Calculated properties

| Formula | Case | Functional | Remark | Electron affinity [eV] |
|---|---|---|---|---|
| Sb2Se3 | Te_Se (site 1 of 2) in a sheet, 1-in-18 replacement | HSE06 | doubtful: the result may have an error that comes from the set-up or the analysis | 3.68 |